First-principles data

Q: What does r²SCAN give for CuBiO3 (R3c, no. 161)?
A: The net magnetization is 0.0 μB per atom.

Task: estimate the GGA-PBEsol result for SnKF3 (R3c, no. 161).
Answer: net magnetization 0.0 μB per atom

Q: What does rev-vdW-DF2 give for Hf2SeBr5 (Cm, no. 8)?
A: The net magnetization is 0.0 μB per atom.

Task: estimate the r2SCAN+rVV10 result for CsHS (I4/m, no. 87).
Answer: net magnetization 0.0 μB per atom